HSE06 on r2SCAN geometries predicts that a Zn atom (bonded to 4 O; 2.63 Å from the defect) at an O vacancy (charge +2; the missing O was bonded to 1 Ga and 3 Zn; nearest metals Zn at 2.1 Å, Zn at 2.6 Å, Zn at 2.7 Å, Ga at 2.9 Å and In at 3.5 Å) in amorphous form of InGaZnO₄ (remark: such values missed their lab check; a learned potential made the glass) has a ⁶⁷Zn quadrupole coupling C_Q (eQV_zz/h) of -34.0 MHz. r2SCAN+rVV10 predicts that the reaction [C11H19O2]* + RuO4 → [C11H19O2]O2RuO2* at a full inhibitor layer of 2,2,6,6-tetramethyl-3,5-heptanedione (enol) (bound by Hthd + OH* → C11H19O2* + H2O; 1.4 per nm²) on a-SiO₂ slab with 4.1 surface OH per nm² (supercell area of 1.45 nm²) (remark: one patch of a glass that a learned potential made; the reference layer relaxed to a lower form; the slab has a lower form) has a shorter reacting C-O distance at the transition state of 2.06 Å and a max of the two reacting C-O distances at the TS of 2.09 Å. ωB97M-V//ωB97X-D3(BJ) gives gaseous Zr(NEtMe)2⁻ (doublet, anion of: bis(ethylmethylamido)zirconium) an electronic energy difference E(quartet) − E(doublet) of 0.57 eV. RPBE//rev-vdW-DF2 predicts that the elementary step Ru(cyclo[CCHCHCHCH])(ads) → Ru(ads) + cyclo[CCHCHCHCH](ads) on the Ru(0001) surface has an Ea from the adsorbed reactant of 0.79 eV. LDA gives (Al, F) co-doped rutile TiO₂ with 1 Al replacing Ti and 1 F replacing O in 8 formula units (lowest-energy arrangement considered, (101) film with in-plane lattice parameters fixed to those of SnO₂, SG P1, axes as in ideal rutile) (remark: not checked against measurements; for one orientation of the dopants; the cell is polar, so this may be a frozen ferroelectric's response; undoped rutile TiO2 comes out much too soft; includes local shifts around the defects) a formal-charge ionic polarization of 23.8 μC cm⁻². r²SCAN gives interstitial Si in diamond cubic Si (Fd-3m) (charge 0) (remark: such values missed their lab check; one k-point can split like atoms by about 0.3 eV; the frozen core may make Si's shifts 10 to 20% too large) an average change in silicon 2p binding energy from its perfect-crystal value for 2 atoms 1.2 Å from the defect center (initial-state approximation) of 0.23 eV, an average change in silicon 2p binding energy from its perfect-crystal value for 2 atoms 2.3 Å from the defect center (initial-state approximation) of 0.46 eV, an average change in silicon 2p binding energy from its perfect-crystal value for 2 atoms 2.8 Å from the defect center (initial-state approximation) of -0.08 eV, an average change in silicon 2p binding energy from its perfect-crystal value for 2 atoms 3.5 Å from the defect center (initial-state approximation) of 0.27 eV, an average change in silicon 2p binding energy from its perfect-crystal value for 2 atoms 3.6 Å from the defect center (initial-state approximation) of 0.18 eV and an average change in silicon 2p binding energy from its perfect-crystal value for 2 atoms 4.0 Å from the defect center (initial-state approximation) of -0.03 eV. DD-PBE0 on r2SCAN geometries gives an extra Ca atom in amorphous SiBCN with 8% H (Fermi level at mid-gap) (remark: not checked against measurements; the glass is a bond-switching model; no lower charge was tried; the guest binds to a flaw of the glass in some cells) a minimum-energy charge state q of 0.00 e. r2SCAN+rVV10 predicts that the alpha-PbO₂-type polymorph of TiO₂ with 1 nitrogen and 1 fluorine co-substituted for oxygen in every 16 formula units (most stable of the configurations tested, unstressed, P1 space group) (remark: not checked against measurements; the α-PbO2-type cell's phonons weren't tested) has an average bond length at the Ti sites of 1.942 Å and an effective coordination number (ECoN) of Ti of 5.5.